Calculated properties

| Compound | Symmetry | Case | Functional | Remark | γ$_{surf}$ [J/m^2] |
|---|---|---|---|---|---|
| IrCo$_{2}$(001) slab | C2/m, no. 12 | d$_{slab}$ = 11.6 Å | PBEsol | - | 2.73 |
| Hg2Zn2SeTe3 | P3m1 | (11-20) surface, 10.9 Å film | WC | doubtful: it includes the strain energy of another functional's geometry | 0.24 |
| FeBi$_{2}$F$_{8}$(010) slab | C2/m, no. 12 | d$_{slab}$ = 3.7 Å | SevenNet-l3i5 (machine-learned potential) | - | 0.32 |
| Pd$_{3}$Au$_{3}$Ag(10$\bar{1}$0) slab | P6$_{3}$/m, no. 176 | d$_{slab}$ = 12.9 Å | r²SCAN | - | 1.32 |
| HfTi$_{3}$Bi$_{2}$P$_{2}$(11$\bar{2}$0) slab | P3m1, no. 156 | d$_{slab}$ = 5.5 Å | MACE-MPA-0 (machine-learned potential) | - | 1.34 |
| Hf$_{5}$In$_{2}$(100) slab | C2/m, no. 12 | d$_{slab}$ = 6.3 Å | HSE12s | doubtful: it includes the strain energy of another functional's geometry | 1.88 |
| Pd$_{2}$Cu$_{2}$Sn(100) slab | C2/m, no. 12 | d$_{slab}$ = 12.6 Å | MACE-MPA-0 (machine-learned potential) | - | 1.04 |
| Au$_{2}$InSn(100) slab | Pmmn, no. 59 | d$_{slab}$ = 4.2 Å | HSEsol | doubtful: it includes the strain energy of another functional's geometry | 0.77 |
| MgCdZnTe$_{3}$(100) slab | Imm2, no. 44 | d$_{slab}$ = 8.9 Å | r²SCAN | - | 0.31 |
| Ir$_{3}$Ge(101) slab | I4/mcm, no. 140 | d$_{slab}$ = 4.4 Å | HSE06 | doubtful: it includes the strain energy of another functional's geometry | 2.20 |
| Cd$_{2}$HgTe$_{3}$(010) slab | Imm2, no. 44 | d$_{slab}$ = 20.7 Å | r2SCAN+D3(BJ)-ATM | - | 0.35 |
| VNiGe | Pnma | (001) surface, 14.0 Å film | r²SCAN | - | 2.16 |
| TaNb3C2N2 | P-6m2 | (11-20) surface, 7.5 Å film | r2SCAN+SOC | doubtful: it includes the strain energy of another functional's geometry | 3.12 |
| Y2SbTe | P4/mmm | (110) surface, 12.2 Å film | r²SCAN | - | 0.49 |
| SrRhGa3 | I4mm | (100) surface, 10.8 Å film | r²SCAN | - | 0.98 |
| ScHfIrCo(110) slab | F$\bar{4}$3m, no. 216 | d$_{slab}$ = 9.0 Å | HSE06 | doubtful: it includes the strain energy of another functional's geometry | 2.08 |
| MgZn$_{3}$SSe$_{3}$(010) slab | Cm, no. 8 | d$_{slab}$ = 10.0 Å | PBEsol | - | 0.42 |
| Pt$_{3}$Ag$_{2}$(10$\bar{1}$1) slab | P$\bar{3}$m1, no. 164 | d$_{slab}$ = 9.4 Å | r²SCAN | - | 1.58 |
| Ti$_{3}$AsSe$_{3}$(0001) slab | P6$_{3}$/m, no. 176 | d$_{slab}$ = 8.8 Å | HSEsol | doubtful: it includes the strain energy of another functional's geometry | 1.08 |
| V4GaGeC2 | P-6m2 | (11-20) surface, 4.4 Å film | r²SCAN | - | 2.51 |
| In$_{5}$GaSb$_{6}$(100) slab | C2, no. 5 | d$_{slab}$ = 20.5 Å | HSE06 | doubtful: it includes the strain energy of another functional's geometry | 0.43 |
| SrZrPt$_{2}$(110) slab | P4/mmm, no. 123 | d$_{slab}$ = 9.6 Å | PET-MAD-S 1.6 (machine-learned potential) | - | 0.98 |
| NbPt$_{2}$(110) slab | Immm, no. 71 | d$_{slab}$ = 11.4 Å | r²SCAN | - | 2.02 |
| La$_{3}$AlO(100) slab | Cmcm, no. 63 | d$_{slab}$ = 3.8 Å | PBEsol | - | 0.88 |